Simulation summary

## Sc2GeTe4 (C2/m)
DFT (r2SCAN) results
r2SCAN electron-phonon coupling constant λ at a doping of 0.1 holes per atom: 0.53
r2SCAN ω_ln for hole doping of 0.1 per atom: 8.5 meV
anisotropic T_c at a doping of 0.1 holes per atom (r2SCAN): 1.4 K
r2SCAN-calculated critical temperature for superconductivity at a hole doping level of 0.1 per atom: 1.3 K